When Na2MgTe2 (Ibam) is calculated with r²SCAN+rVV10, the volume per atom is 30.6 Å3/atom.